| Compound | Case | Functional | Remark | Initial-state Te 3d core-level binding energy shift relative to the pristine crystal for an atom 1.7 Å from the defect center [eV] | Initial-state Cd 3d core-level binding energy shift relative to the pristine crystal for an atom 2.4 Å from the defect center [eV] | Cd 3d core-electron binding energy shift ΔCEBE referenced to defect-free bulk (initial-state model, mean of 3 atoms at a distance of 3.7 Å from the defect centre) [eV] | Te 3d core-electron binding energy shift ΔCEBE referenced to defect-free bulk (initial-state model, mean of 3 atoms at a distance of 3.8 Å from the defect centre) [eV] | Te 3d core-electron binding energy shift ΔCEBE referenced to defect-free bulk (initial-state model, mean of 6 atoms at a distance of 4.8 Å from the defect centre) [eV] | Initial-state Cd 3d core-level binding energy shift relative to the pristine crystal for an atom 4.9 Å from the defect center [eV] |
|---|---|---|---|---|---|---|---|---|---|
| sphalerite-type cadmium(II) telluride | interstitial H, in the q = +1 charge state | r²SCAN | such values missed their lab check, which had only other elements | 1.02 | 0.70 | 0.37 | 0.38 | 0.28 | 0.27 |